Simulation summary

Formula	Space group	Functional	Energy to give off O2 [eV per molecule]	Mass that the first step gives off as O2 [%]
OsLi4O5	I4/m, No. 87	r²SCAN	3.99	2.7